First-principles data

compound, space group, functional, theoretical band gap [eV]
trigonal NaGe2, "P-3m1, No. 164", WC, 0.0